compound	symmetry	method	result
NpIr2B2C	I4/mmm	r²SCAN	density of states at the Fermi level 0.37 per eV per atom
Rb₂Tm₂PuS₆	C2/m	r2SCAN+rVV10	NN Pu–S separation 2.69 Å; NN Tm–S separation 2.70 Å; NN Rb–S separation 3.32 Å
Sr₂MgPd₄Al₃	P-4m2	r²SCAN	hyperbolic bandwidth 0.00 eV; average interband ε₂ between 800 and 2500 nm 39
CaMn₅Br₁₂	C2/m	r2SCAN+U+rVV10	magnetic polarization J 0.12 T
SeF	P1	r2SCAN + SOC	spin-splitting energy ΔE (VB) 180 meV; spin splitting Δ_CB 7 meV; conduction band spin splitting parameter α_c 0.15 eV Å
C₉H₂₀N₄	Cmc2₁	r2SCAN+rVV10	conduction-band effective mass 3.20 m_e
RuOBr₂	Immm	r2SCAN+rVV10 shifted to the HSE06 gap	direct-transition absorption onset at α = 10 × 10⁴ cm⁻¹ 1.93 eV; maximum theoretical PV efficiency for a 0.5-micrometer-thick absorber (direct absorption only) 23.9 %
Ce₅NdN₆	C2/m	r²SCAN	mean Bader atomic volume of cerium 18.1 Å³; mean Bader atomic volume of neodymium 18.0 Å³; mean Bader atomic volume of nitrogen 14.9 Å³
Ca₃MgS₄	P4/mmm	r²SCAN	NN Mg–S separation 2.66 Å; NN Ca–S separation 2.72 Å
YI3	R-3	r2SCAN+rVV10	electron DOS mass m_de 6.7 m_e; N_C (300 K) 4.3e+20 per cm³; energy offset of the second conduction band from the first 0.02 eV; hole effective mass m_h* 1.1 m_e; density-of-states mass m_d* for holes 1.6 m_e; effective valence band density of states (300 K) 5.2e+19 per cm³
Li₈Pb₃	R-3m	r²SCAN	Pb 6s orbital occupancy per atom 1.6; centre of gravity of the occupied Pb 6s states with respect to the Fermi energy -8.47 eV; Pb 6p orbital occupancy per atom 3.7; centre of gravity of the occupied Pb 6p states with respect to the Fermi energy -1.70 eV
Cs₂ReF₇	C2/c	r²SCAN	VBM offset between the two spin channels 2.53 eV; fully spin-polarised energy range at the bottom of the conduction band 0.75 eV